Simulation summary

polar o-phase (Pca21) HfO2 (001) layer between two grounded Si-terminated MoSi2 (001) contacts, 8 cation planes thick, tetragonal MoSi2 strained to fit the film, abrupt single-domain model, polarization counted from cubic fluorite, polarized from bottom to top, with one O moved from the film's outermost layer into the electrode at the top interface, one per 52 Å², neutral cell
functional: PBEsol on r2SCAN+rVV10 geometries
remark: the same calculation in r2SCAN+rVV10 missed its lab check
energy to move that O into the electrode: 4.17 eV

orthorhombic (Pca2_1) ZrO2(001) ferroelectric capacitor with Ru(0001) electrodes at zero bias, 8 cation planes thick, hcp Ru strained to fit the film, abrupt single-domain model, polarization counted from cubic fluorite, polarized from bottom to top, with one O moved from the film's outermost layer into the electrode at the bottom interface, one per 80 Å², neutral cell
functional: RPBE on r2SCAN+rVV10 geometries
remark: the same calculation in r2SCAN+rVV10 missed its lab check; the electrode is strained by up to 5.5%
energy to move that O into the electrode: 3.91 eV

orthorhombic (Pca2_1) Hf0.5Zr0.5O2(001) ferroelectric capacitor with Cr(110) electrodes at zero bias, 8 cation planes thick, ordered alloy, bcc Cr strained to fit the film, abrupt single-domain model, polarization counted from cubic fluorite, polarized from bottom to top, with one O moved from the film's outermost layer into the electrode at the bottom interface, one per 79 Å², neutral cell
functional: LDA on r2SCAN+rVV10 geometries
remark: the same calculation in r2SCAN+rVV10 missed its lab check; the electrode is strained by up to 5.4%
energy to move that O into the electrode: 2.63 eV

TiN/o-HfO2/TiN stack in short circuit ((001)-oriented Pca2_1 film, Ti-terminated (111) electrodes), 8 cation planes thick, rock-salt TiN strained to fit the film, abrupt single-domain model, polarization counted from cubic fluorite, polarized from bottom to top, with one O moved from the film's outermost layer into the electrode at the bottom interface, one per 79 Å², neutral cell
functional: RPBE on r2SCAN+rVV10 geometries
remark: the same calculation in r2SCAN+rVV10 missed its lab check; an electrode reconstructed; the defect may be spread over several sites; includes a slide or shear of the stack
energy to move that O into the electrode: 0.66 eV

IrO2/o-ZrO2/IrO2 stack in short circuit ((001)-oriented Pca2_1 film, O-terminated (100) electrodes), 8 cation planes thick, rutile IrO2 strained to fit the film, single domain, polarization counted from cubic fluorite, polarized from bottom to top, with one O moved from the film's outermost layer into the electrode at the bottom interface, one per 80 Å², neutral cell
functional: RPBE on r2SCAN+rVV10 geometries
remark: the same calculation in r2SCAN+rVV10 missed its lab check; an electrode reconstructed; the film didn't stay uniform, so its phase and any polarization are only the starting ones
energy to move that O into the electrode: 5.49 eV